{"formula": "CuNiO2(100)", "sg": "C2/m", "case": "4.8 Å film", "xc": "r²SCAN+rVV10", "remark": "doubtful", "largest local spin magnetic moment μ_spin [Bohr magnetons]": 1.531}
{"formula": "K2BaCuN6O12", "sg": "Fmmm", "xc": "r²SCAN+D3(BJ)", "largest local spin magnetic moment μ_spin [Bohr magnetons]": 0.554}